* α-cristobalite SiO2(101) with 4.9 OCH3 per nm², surface O atom (bonded to Si, and to Si of the adsorbate; 0.8 Å below the adsorbate-free surface's top heavy atom) beside reacted SiCl4 (split into Cl3Si (on O) and CH3Cl (with CH3 from the slab, with no bond to the surface)), coverage 0.61 per nm²: r²SCAN+rVV10 (remark: other products may be lower) O–Si bond length 1.63 Å, oxygen–silicon bond distance to the adsorbate 1.59 Å
* β-Si3N4(10-10) with 4.5 NH2 and 4.5 NH per nm², O atom (bonded to Si of the surface; accepting 2 H bonds from N) of reacted O2 (split into O (on Si) and H2NO (with NH2 from the slab, with no bond to the surface)), coverage 0.76 per nm²: r²SCAN+rVV10 (remark: other products may be lower) oxygen–silicon bond distance to the surface 1.62 Å, d<sub>min</sub>(H···A) for H-bonds accepted from N 1.97 Å, vertical distance above the highest heavy atom of the adsorbate-free surface -0.1 Å